First-principles data

r2SCAN with independent particles and HSE06's gap, where absorption reaches 1 per μm predicts that tetragonal NaLiO in No. 129 (gap: HSE06, wavelength: 589, thickness: 500) has a photon energy at which the absorption coefficient reaches 1 μm⁻¹ of 5.11 eV.